Computed values

## B1 Co3 Fe1 La1 (No. 191)
r2SCAN results
absorption cross section per unit volume of a small sphere in water from 400 to 700 nm: 12 μm²/μm³
absorption cross section per unit volume of a small sphere in water from 700 to 1350 nm: 4.8 μm²/μm³

## Ga2TeS4 (I4/m)
r²SCAN+rVV10 results
hole effective mass in the ab plane: 1.2 m0
hole eff. mass (c direction): 0.78 m0